Simulation summary

Crystal & Symmetry & Theory & Remark & Result \\
\hline
wollastonite (CaSiO3) & P-1 & r²SCAN & - & second-order elastic constant C$_{11}$ 191 GPa; second-order elastic constant C$_{12}$ 55.8 GPa; second-order elastic constant C$_{13}$ 55.6 GPa; second-order elastic constant C$_{22}$ 207 GPa; second-order elastic constant C$_{23}$ 71.6 GPa; second-order elastic constant C$_{33}$ 167 GPa \\
monoclinic Cu$_{3}$Se$_{2}$S & Cc & r²SCAN & - & principal component of the electric field gradient at the sulfur site 0.37 ×10²¹ V/m²; quadrupole asymmetry parameter for sulfur 0.99; S quadrupolar coupling constant C$_{Q}$ (absolute value) 0.620 MHz; highest NQR transition frequency for S 0.357 MHz \\
monoclinic Th$_{6}$C$_{3}$N$_{2}$H & C2/m & r²SCAN & - & average partial charge on thorium by Bader partitioning 1.83 e; average partial charge on carbon by Bader partitioning -2.14 e; average partial charge on nitrogen by Bader partitioning -1.91 e; average partial charge on hydrogen by Bader partitioning -0.75 e \\
Cs2NaMoBr6 & Fm-3m & r2SCAN+U+rVV10 shifted to the HSE06 gap & - & direct optical absorption onset E$_{onset}$ at 10 μm⁻¹ 4.15 eV; absorption coefficient at 589 nm from direct transitions 0.00 per μm; ideal solar cell efficiency for a 0.5 μm thick absorber with direct absorption only 0.6 % \\
orthorhombic BeAsH & Pmc2$_{1}$ & r2SCAN with spin–orbit coupling & - & valence-band spin splitting 0.00 meV; k-linear spin-splitting coefficient of the valence band 0.11 eV Å; spin splitting of the conduction band 0.00 meV \\
monoclinic Re$_{4}$Si$_{7}$ & Cm & r²SCAN & - & effective hole mass m$_{h}$ parallel to [10$\bar{1}$] 0.22 m_e; effective mass of holes in the b direction 0.24 m_e; hole effective mass at 20 degrees from the direction perpendicular to the ab plane 14 m_e \\
tetragonal GaRh$_{6}$Mn & P4/mmm & r²SCAN & - & Ga quadrupolar coupling constant C$_{Q}$ (absolute value) 1.37 MHz; highest NQR transition frequency for Ga 0.683 MHz \\
Mg5MnI12 & C2/m & r2SCAN+U+rVV10 & - & energy above the convex hull 0.0 meV per atom; crystallographic density D$_{x}$ 4.58 g/cc; formation energy with SOC -1.142 eV per atom \\
rhombohedral ScYBa$_{3}$S$_{6}$ & R$\bar{3}$c & r2SCAN+rVV10 & - & ab-plane effective electron mass 7.0 m_e; electron effective mass along [001] 0.41 m_e \\
orthorhombic Zn$_{5}$Ru & Immm & r²SCAN & - & Zn–Zn nearest-neighbor distance 2.44 Å; distance between the nearest ruthenium and zinc atoms 2.62 Å \\
Sr2BiF & Cmce & r2SCAN+rVV10 & - & distance between the nearest strontium and fluorine atoms 2.47 Å; distance between the nearest strontium and bismuth atoms 3.23 Å \\
trigonal CaSr$_{2}$As$_{2}$ & P$\bar{3}$m1 & r2SCAN+rVV10 & - & bulk elastic modulus 41 GPa \\
monoclinic Y$_{2}$TbNa$_{3}$Te$_{6}$ & C2/m & HSE06 & 4f levels left out & calculated direct gap E$_{g}$^dir 2.46 eV; calculated energy gap including spin-orbit interaction 1.51 eV; calculated min. direct gap (incl. SOC) 2.33 eV \\
orthorhombic AlCu$_{2}$F$_{6}$ & Pnnm & r2SCAN+U & - & cell volume per atom 12.2 A^3/atom \\
rutile ZnF$_{2}$ & P4$_{2}$/mnm & r²SCAN & - & average partial charge on zinc by Bader partitioning 1.53 e; average partial charge on fluorine by Bader partitioning -0.77 e \\
orthorhombic AlTi$_{4}$N$_{2}$ & Cmcm & r²SCAN & - & maximum ρλ over the transport axes 44.1 ×10⁻¹⁶ Ω m² \\
tetragonal Pu$_{4}$NaBr$_{10}$ & I4/m & r2SCAN+rVV10 & - & cell volume per atom 31.0 A^3/atom \\
TiNiRuZn & Pmmm & r²SCAN & - & electron occupation of the 3d subshell per zinc atom 9.9; centroid of the occupied Zn 3d PDOS (E$_{F}$ = 0) -7.35 eV \\
monoclinic MgCuP$_{4}$O$_{12}$ & C2/c & r2SCAN+U & - & distance between the nearest phosphorus and oxygen atoms 1.47 Å; distance between the nearest copper and oxygen atoms 1.93 Å; distance between the nearest magnesium and oxygen atoms 2.00 Å \\
triclinic FeNa$_{2}$GeF$_{6}$ & P1 & r2SCAN+U & - & CBM effective mass 1.20 m_e \\
monoclinic Rb$_{2}$GeCl$_{2}$F$_{4}$ & C2/m & r²SCAN & - & electronic band gap at the r2SCAN level without SOC 5.22 eV \\
tetragonal IrScLa & P4/nmm & r²SCAN & - & intensity reflection coefficient at 450 nm 44 %; intensity reflection coefficient at 550 nm 38 %; intensity reflection coefficient at 633 nm 48 %; intensity reflection coefficient at 650 nm 49 % \\
rhombohedral Pt$_{2}$Li$_{3}$Ge$_{2}$ & R$\bar{3}$m & r²SCAN & - & real permittivity ε′ at 633 nm -6.5; imaginary part of the dielectric function at 633 nm 13 \\
monoclinic CuSrBa$_{3}$ & P2$_{1}$/m & r²SCAN & - & total magnetic moment per atom 0.00 μ_B/atom \\